Computed values

BaB4Se7 (Pmn21) by r²SCAN → VB1–VB2 splitting 0.00 eV
Li2AuIn (F-43m) by r²SCAN → ε″ (interband, 3 eV) 1.4, ε″ (interband, 5 eV) 6.6
KPbPS4 (P21/m) by r2SCAN+rVV10 → energy above hull (E_hull) 0.0 meV per atom, atomization energy per atom 3.66 eV/atom, ρ 3.81 g cm⁻³, formation enthalpy with spin-orbit coupling -0.785 eV/atom [measured: KPbPS4 (orthorhombic): density 3.665 g/cm³ (single crystal, calculated from lattice parameters, X-ray)]
ScRh4ZnGa2 (#123) by r²SCAN → Sc 3d electron count per atom (filled states) 1.8, centre of gravity of the occupied Sc 3d states with respect to the Fermi energy -2.90 eV, Rh 4d electron count per atom (filled states) 8.5, centre of gravity of the occupied Rh 4d states with respect to the Fermi energy -2.62 eV, Zn 3d electron count per atom (filled states) 10, centre of gravity of the occupied Zn 3d states with respect to the Fermi energy -7.19 eV
Ba6Ga2O (#14) by r²SCAN → single-crystal elastic constant C44 14.0 GPa, single-crystal elastic constant C55 10.3 GPa, single-crystal elastic constant C66 10.7 GPa, single-crystal elastic constant C15 -0.6 GPa, single-crystal elastic constant C25 -0.4 GPa, single-crystal elastic constant C35 2.3 GPa
Y6MgSi2Se14 (#143) by r²SCAN → Y 4d electron count per atom (filled states) 1.7, Si 3p electron count per atom (filled states) 2.3, Se 4p electron count per atom (filled states) 4.7, mean energy of the filled selenium 4p states measured from the valence band edge -2.20 eV
Heusler LiAg2In by r²SCAN → intensity reflection coefficient at 450 nm 32 %, intensity reflection coefficient at 550 nm 74 %, intensity reflection coefficient at 633 nm 91 %, intensity reflection coefficient at 650 nm 92 %
V2MnCoIr2Al2 (#115) by r²SCAN → ⟨ε_2^inter⟩ (800–2500 nm) 32
BaYMn2O5 (#129) by r2SCAN+U → shear modulus 71.6 GPa, Young modulus 183 GPa, transverse contraction ratio 0.27, ρ 5.86 g cm⁻³, bulk modulus B 127 GPa, universal anisotropy index A^U 0.75
ordered Mg0.625Zn0.375 (#65) by r²SCAN → C_abs/V of a small sphere in water (400–700 nm) 5.8 μm²/μm³, C_abs/V of a small sphere in water (700–1350 nm) 1.6 μm²/μm³
NH4BAsO4F (Cc) by HSE06 → calculated direct gap E_g^dir 6.86 eV, calculated band-gap energy (incl. SOC) 6.86 eV
Ag3AuSeS (I213) by r²SCAN → bulk modulus B_0 60 GPa